First-principles data

| crystal | case | functional | remark | result |
|---|---|---|---|---|
| TiN(111), with a full layer of O in the places of the next N, and H on one O in three | MoCl5 adsorbed on a full inhibitor layer of trimethoxy(propyl)silane (bound by Si(nPr)(OMe)3 + H* → SiC5H13O2* + CH4O; 1.8 per nm²), less one molecule per cell,, 1.62 nm² cell, gas at 10 Pa | transition-state theory on rev-vdW-DF2//r2SCAN+rVV10 | not checked against measurements; each molecule is taken to wait as the bound ion; the adsorbed precursor is ionized, so this holds only at about one per cell; with estimated vibrations | log10 of the equilibrium site occupancy (fraction of sites) by the intact molecule at 400 °C, neglecting reactions -0.1 |
| surface reaction CH₃CH₂OH_ads → CH₃CHOH_ads + H_ads on Rh(111) with 6.0 × 10¹⁴ cm⁻² of preadsorbed Cl | slab cell with a surface area of 1.01 nm² | harmonic transition-state theory on RPBE//rev-vdW-DF2 | - | base-10 logarithm of the forward reaction rate constant in s⁻¹ at 200 °C 1.6; base-10 logarithm of the forward reaction rate constant in s⁻¹ at 300 °C 3.4; base-10 logarithm of the forward reaction rate constant in s⁻¹ at 400 °C 4.7; common logarithm of the rate constant of the back reaction in s⁻¹ per site, at 300 °C and unit coverages 9.7 |
| low-density a-InGaZnO₄ model with ρ = 5.53 g·cm⁻³ | In atom (with a share of the trapped electrons; neighbours O at 2.14, 2.16 and 2.18 Å; nearest metal Zn at 2.54 Å; 2.04 Å from the defect) at an O vacancy holding one H (charge -1; as H on metal; the missing O was bonded to 2 In, 1 Ga and 1 Zn; nearest metals Zn at 1.6 Å, In at 2.0 Å, In at 2.7 Å, Ga at 3.3 Å and Zn at 3.4 Å) | HSE06 ΔSCF on r2SCAN geometries | not checked against measurements; a learned potential made the glass; metals trap two of the electrons, and in HSE06 such forms are almost never as stable as charge +1; includes a lasting rearrangement of the glass; without the cell's charged background, about 0.2 eV higher per unit of positive charge | ΔEB(In 3d) with respect to the pristine-film In average -0.38 eV |
| α-cristobalite SiO2(101) with 4.9 Si-H per nm² | etch step (*O)3SiH + H2O(g) → (*O)3Si(OH) + H2(g) (H2O replacing H), A_cell = 1.63 nm² | r2SCAN+rVV10 | - | ZPE correction to Ea (adsorbed state → TS) -0.08 eV; ZPE correction to the transition-state energy relative to the separated reactants -0.02 eV; ZPE correction to the reactant adsorption energy 0.06 eV; ΔE_ZPE (separated reactants → separated products) -0.16 eV |